Simulation summary

Crystal; Space group; System; Functional; Remark; Result
O(2×2)/Ru(0001) surface with hcp-site O at 1/4 ML coverage; -; "F atom (bonded to Ru of the surface; one of 2 alike) of reacted XeF2 (split into Xe (on Ru) and 2 × F (on Ru)), coverage = 0.99/nm2"; r2SCAN ΔSCF on r2SCAN+rVV10 geometries; "its lab check passed, but had no case like this; other products may be lower"; core-level F 1s binding energy (from the Fermi level, calibrated to one measured line) 682.00 eV
a-InGaZnO4; -; "Zn atom (with a share of the trapped electrons; neighbours O at 1.96, 2.01 and 2.12 Å; nearest metal Ga at 2.35 Å; 2.63 Å from the defect) at interstitial H (charge -1; as a hydroxyl; nearest metals Zn at 2.3 Å, Zn at 2.5 Å, Ga at 2.6 Å, Zn at 2.6 Å and Ga at 2.7 Å)"; r2SCAN ΔSCF; "not checked against measurements; a learned potential made the glass; metals trap two of the electrons, and in HSE06 such forms are almost never as stable as charge +1; without the cell's charged background, about 0.2 eV higher per unit of positive charge"; core-level Zn 2p binding-energy shift (relative to its element's mean in the defect-free film) -0.07 eV
wz-AlN:Ca,Si with 8.33% Ca and 8.33% Si as percentages of all cation sites; -; (0001) thin film under 0% biaxial strain, one quasirandom Al40Ca4Si4N48 supercell, monodomain state; r2SCAN+rVV10; this method missed its lab check; piezoelectric constant d33,f of a clamped film (along its normal) 4.56 pm/V
β-Ga2O3 (C2/m) with substitutional Ge_Ga at a concentration of 1.6×10²¹ cm⁻³ (4.17% of Ga sites); -; periodic supercell, dopant charge state q = 0, site next to 4 O, undoped r2SCAN cell parameters, site point group m, SOC not included; LAK on r2SCAN geometries; "not checked against measurements; another form is close in energy, and other methods may prefer it"; Fermi level above the conduction band edge 1.320 eV
Au3In; Pmmn; (010) top surface, current along [100], single crystal with fully diffuse surfaces, with the a axis shorter than b; r2SCAN + a Boltzmann size-effect model; "not checked against measurements; its bulk resistivity comes from a calculation that missed its lab check"; "square-wire resistivity at 295 K (5 nm wide) 26.7 μΩ cm; square-wire resistivity at 295 K (10 nm wide) 17.5 μΩ cm; square-wire resistivity at 295 K (20 nm wide) 13.0 μΩ cm"
SeI3⁺ + I + 2e⁻ channel in electron ionization of gaseous SeI4; -; -; B2GP-PLYP-D3(BJ)//ωB97X-D3(BJ); not checked against measurements; thermochemical threshold energy at 0 K 8.23 eV
CuAu-I ordered InGaAs2; P-4m2; vacancy of In, net spin 2 μB at charge -1 and 1 μB at charge -2; HSE06 + one-dimensional multiphonon theory; "from an extrapolated curve; other routes probably dominate; such values missed their lab check badly, and real capture can be far faster"; "direct multiphonon capture cross-section at 300 K (hole capture at charge -2) 2.6e-16 cm²; direct multiphonon capture cross-section at 150 K (hole capture at charge -2) 5e-18 cm²; direct multiphonon capture cross-section at 450 K (hole capture at charge -2) 1.9e-15 cm²; direct multiphonon capture coefficient at 300 K (hole capture at charge -2) 4.5e-09 cm³/s; activation energy of the capture cross-section near 300 K (hole capture at charge -2) 0.14 eV"
CH3N(CH3)CH2CH2NCH3 adsorbed on the Ni/Si termination of NiSi(111); -; -; r2SCAN+rVV10//rev-vdW-DF2; the same calculation in rev-vdW-DF2 missed its lab check; formation energy (against CH4(g), NH3(g) and H2(g)) 3.49 eV
antipolar orthorhombic HfO2 (space group Pbca) in which lanthanum and aluminum substitute for 3.12% and 3.12% of the cations, respectively, and 1.56% of the oxygen sites are left empty to compensate; -; relaxed lattice parameters and positions (zero stress), one Hf30LaAlO63 SQS, no configurational averaging; LDA; not checked against measurements; "shortest edge of the pseudocubic cell 4.948 Å; middle edge of the pseudocubic cell 5.010 Å; longest edge of the pseudocubic cell 5.171 Å"
amorphous HfO2 surface bearing 6.7 OH groups per nm²; -; "reaction O-H* + Hf(MeCp)2Me2 → O-Hf(MeCp)Me2* + MeCpH (Hf(MeCp)2Me2 = dimethylbis(methylcyclopentadienyl)hafnium) at a full inhibitor layer of butanethiol (bound by BuSH + OH* → C4H9S* + H2O; 3.3 per nm²), A = 1.19 nm², P = 10 Pa"; transition-state theory on optB88-vdW//r2SCAN+rVV10; "not checked against measurements; a higher saddle may lie on the way; a surface atom is drawn up, over an unknown barrier; an unconfirmed saddle; one patch of a glass that a learned potential made; the separated products may be too high; with estimated vibrations"; "log10 of the net rate per site in s⁻¹, ignoring competing reactions (150 °C) -24.8; log10 of the net rate per site in s⁻¹, ignoring competing reactions (250 °C) -20.6; log10 of the net rate per site in s⁻¹, ignoring competing reactions (350 °C) -17.7"
surface reaction MoOF4(ads) + AlH3(ads) → AlH3F(ads) + MoOF3(ads) on Mo(110); -; -; optB88-vdW//rev-vdW-DF2; "the same calculation in rev-vdW-DF2 missed its lab check; a reactant or product has no intact minimum; further bonds break past the saddle"; activation barrier from the separately adsorbed reactants 0.45 eV
gaseous RuF3(OH)⁺; -; doublet, cation of: trifluoro(hydroxo)ruthenium; r2SCAN-D4//ωB97X-D3(BJ); -; electronic energy of the quartet relative to the doublet 0.13 eV
beta-Ga2O3; -; nearest-neighbor H_i–O_i pair, charge -1, C1 but nearly Cs symmetry, atom: the defect's O, with 1 H, 3 Ga and 3 O as neighbours; r²SCAN; -; "on-site force constant (stiffest axis, with all other atoms held) 53.3 eV/Å²; on-site force constant (middle axis, with all other atoms held) 23.8 eV/Å²; on-site force constant (softest axis, with all other atoms held) 11.9 eV/Å²"
SiGe (F-43m) with B on 6.25% of the Ge sites (1.5×10²¹ cm⁻³); -; ordered alloy, periodic array of neutral dopants, at the undoped r2SCAN lattice, no spin-orbit coupling; HSE06 on r2SCAN geometries; not checked against measurements; dopant scattering potential for holes (rms matrix element times cell volume, between states 0.80 Å⁻¹ apart and 0.36 eV from the band edge) 31 eV Å³
reaction Ni(CH2CHCH2)(Cp)* → Ni(cyclo[CCHCHCHCH])(CH2CHCH2)* + H* on Si-terminated NiSi2(111) precovered with 5.2 I per nm²; -; slab cell with a surface area of 1.15 nm²; harmonic transition-state theory on optB88-vdW//rev-vdW-DF2; "the same calculation in rev-vdW-DF2 missed its lab check on clean surfaces' barriers; the surface itself rearranges; DFT didn't follow the whole path; may be too fast, as any rise to the separated fragments isn't counted"; "log10 of the forward rate constant in s⁻¹ (200 °C) -9.8; log10 of the forward rate constant in s⁻¹ (300 °C) -6.0; log10 of the forward rate constant in s⁻¹ (400 °C) -3.3; log10 of the reaction probability per collision from the gas (300 °C, if the layer doesn't block it) -14.6"
reaction H2O2 + SiH(OH)(PH2)(SiH3) → H2O + Si(OH)2(PH2)(SiH3) in aqueous solution; -; in pure water, 1 M undissociated molecules, continuum solvation only; ωB97M-V/SMD//B3LYP-D4; checked against only a few measurements; "Gibbs energy of reaction at 25 °C -436.7 kJ/mol; electronic energy of reaction -454.2 kJ/mol"
AlN(10-10), with one OH on each top Al and one H on each top N, after adsorbing 4.3 HCl per nm²; -; removal of one surface atom as AlCl3(g), 0.93 nm² cell; HSE06//r2SCAN+rVV10; "not checked against measurements; a rebuilt layer, which a real surface needn't reach; an upper bound; the starting surface has a lower form"; removal energy (at the easiest site found, with any ligands taken from the surface) 4.40 eV
normal As–As bond in the vicinity of the In0.5Ga0.5As(001)/Al2O3 interface (In0.5Ga0.5As with As termination); -; 1.2 Å into the In0.5Ga0.5As from interface 1, the upper As-terminated (001) face of In0.5Ga0.5As against Al2O3, total charge 0, reaction: among the atoms of As-As + HF, a step that breaks As-As, Al-O and F-H and forms As-As, As-H, Al-F and Al-F; r²SCAN; "one path at one site in one model; a more direct path may be much lower; an end point may not be fully relaxed; not checked against measurements"; energy of the transition state relative to the neutral site alone and HF in the gas 0.07 eV
zinc-blende InAs; F-43m; interstitial K; r2SCAN+rVV10 with HSE06 band edges + a hydrogenic model with r2SCAN's band mass; "a lower state may be missing; spin-orbit coupling matters here, and is left out; this method missed its lab check"; "transition level above valence band (+1/0) 0.42 eV; transition level below conduction band (+1/0) 0.00 eV"
α-Al2O3 (surface orientation (0001), no adsorbates); -; ordered monolayer of the amine C10H6F17N (R-NH2 → RNH2*, R = 1H,1H,2H,2H-perfluorodecyl), 2-molecule cell, 3.41 molecules/nm²; rev-vdW-DF2; this kind of calculation missed its lab check; monolayer thickness (from the uncoated surface's top atom to the molecules', not counting H) 12.8 Å
a free-standing (101) film of 6 cation layers cut from tetragonal (P42/nmc) HfO2; -; indexed on a 3.6 × 3.6 × 5.2 Å cell, bare, doped with 1 Nb for Hf and 1 N for O per 45 Å² cell, dopants in the outermost cation layer; r2SCAN on r2SCAN+rVV10 geometries; "the same calculation in r2SCAN+rVV10 missed its lab check; the doped film is only metastable; the doped film is only metastable with the dopants in the middle"; segregation energy from the film's middle (negative if favorable) -0.325 eV per Nb
substrate-free ZrO2 film with a thickness of 8 cation layers, cut parallel to the (011) plane of the polar Pca21 crystal; -; P along [001], double-sided H2O adsorption (1 per face) with 1 H⁺ removed at P+ and re-adsorbed at P−, all per 38 Å² cell; r2SCAN+rVV10; not checked against measurements; "change from the bulk in the spacing between cation layers 1 and 2 (counted from the polarization's positive face) -22.5 %; change from the bulk in the spacing between cation layers 2 and 3 (counted from the polarization's positive face) 11.0 %; change from the bulk in the spacing between cation layers 3 and 4 (counted from the polarization's positive face) -3.3 %; change from the bulk in the spacing between cation layers 4 and 5 (counted from the polarization's positive face) 2.4 %; change from the bulk in the spacing between cation layers 5 and 6 (counted from the polarization's positive face) -2.0 %; change from the bulk in the spacing between cation layers 6 and 7 (counted from the polarization's positive face) 3.7 %"
amorphous SiO2 surface bearing 4.1 OH groups per nm²; -; "reaction O-[C6H15Si]* + Hf(NMe2)4 → O-Hf(NMe2)3* + [C6H15Si]NMe2 (Hf(NMe2)4 = tetrakis(dimethylamido)hafnium) at a full inhibitor layer of butyl(dimethylamino)dimethylsilane (bound by SiMe2(nBu)(NMe2) + H* → SiC6H15* + C2H7N; 2.1 per nm²), A = 1.45 nm², P = 10 Pa"; transition-state theory on rev-vdW-DF2//r2SCAN+rVV10; "not checked against measurements; from a constrained structure, not a true saddle; one patch of a glass that a learned potential made; the slab has a lower form; the true top may be higher; with estimated vibrations"; log10 of the rate constant of the reaction from the adsorbed state in s⁻¹ (250 °C) -9.5
gas-phase dissociative electron attachment e⁻ + SnMe3I → SnMe3⁻ + I; -; -; r2SCAN-D4//ωB97X-D3(BJ); not checked against measurements; thermochemical threshold energy at 0 K 1.49 eV